r²SCAN run on Rb₃HgZn₂F₉ (space group P3̄m1) finished: electron DOS effective mass = 0.51 m_e, 300 K effective density of conduction-band states NC = 9.2e+18 per cm³, E_CB2 − E_CB1 = 3.52 eV, hole effective mass = 1.2 m_e, DOS effective mass m*_DOS (holes) = 7.5 m_e, effective density of states for holes at T = 300 K = 5.2e+20 per cm³
r²SCAN+rVV10 shifted to the HSE06 gap run on Bi(SH)S (space group Pnma) finished: calculated E_onset − Eg = 0.33 eV, direct optical absorption onset E_onset at 10 μm⁻¹ = 3.03 eV, α_direct at λ = 589 nm = 0.00 per μm, theoretical maximum power conversion efficiency of a 0.5 μm thick solar cell from direct absorption = 5.5 %
r²SCAN run on LaSnGe (space group Cmcm) finished: average atomic basin volume of lanthanum from Bader analysis = 24.4 Å³, average atomic basin volume of tin from Bader analysis = 31.9 Å³, average atomic basin volume of germanium from Bader analysis = 25.1 Å³
r²SCAN shifted to the HSE06 gap run on Na₃MoO₃N (space group Pmn2₁) finished: direct optical absorption onset E_onset at 1 μm⁻¹ = 5.25 eV, calculated E_onset − Eg = 0.18 eV, direct optical absorption onset E_onset at 10 μm⁻¹ = 5.31 eV, α_direct at λ = 589 nm = 0.00 per μm, theoretical maximum power conversion efficiency of a 0.5 μm thick solar cell from direct absorption = 0.0 %
HSE06 run on LaRh3Pd2 (space group P6/mmm) finished: calculated energy band gap = 0.00 eV
r²SCAN+U run on NaCeSn₂Br₈ (space group P2/m) finished: saturation magnetization = 0.027 T
r²SCAN+rVV10 run on TlBaUS4 (space group I4mm) finished: NN U–S separation = 2.52 Å, NN Tl–S separation = 3.00 Å, NN Ba–S separation = 3.07 Å
r²SCAN run on YRh₄Al₃ (space group R3̄m) finished: L* (CIELAB colour) = 76, CIELAB red-green coordinate a* = -1, b* (CIELAB color) = 4, CIELAB chroma = 4
HSE06 run on B₈O (space group Pm) finished: calculated energy band gap = 2.88 eV
r²SCAN+U run on CaNiF₆ (space group R3̄) finished: electron DOS effective mass = 17 m_e, 300 K effective density of conduction-band states NC = 1.8e+21 per cm³, E_CB2 − E_CB1 = 0.00 eV, hole effective mass = 6.1 m_e, DOS effective mass m*_DOS (holes) = 15 m_e, effective density of states for holes at T = 300 K = 1.5e+21 per cm³
r²SCAN run on Ti2Fe2IrPtGa2 (space group P-4m2) finished: Ti 3d orbital occupancy per atom = 2.9, centroid of the occupied Ti 3d PDOS (EF = 0) = -2.53 eV, Fe 3d orbital occupancy per atom = 6.9, centroid of the occupied Fe 3d PDOS (EF = 0) = -1.73 eV, Ir 5d orbital occupancy per atom = 8.0, centroid of the occupied Ir 5d PDOS (EF = 0) = -3.59 eV
r²SCAN run on SrAgGa3 (space group I-4m2) finished: real permittivity ε′ at 633 nm = 8.0, Im(ε) at 633 nm = 22
r²SCAN run on TiPd₄Pt₃ (space group Immm) finished: cell volume per atom = 15.0 Å³/atom
r²SCAN+rVV10 run on NaCdAcBr₆ (space group P3̄1c) finished: cell volume per atom = 33.2 Å³/atom
r²SCAN run on ZrAu₅Zn₄ (space group P4/mmm) finished: NN Au–Zn separation = 2.73 Å, NN Zr–Au separation = 2.96 Å
r²SCAN run on La₃Mg₃Ir₂In (space group P6̄2m) finished: ωp = 2.95 eV, RMS Fermi velocity = 3.45 ×10⁵ m/s, ρλ = 21.6 ×10⁻¹⁶ Ω m², minimum unscreened plasma frequency = 2.21 eV, maximum plasma energy ħω_p = 4.04 eV, ρ × λ (best axis) = 12.0 ×10⁻¹⁶ Ω m²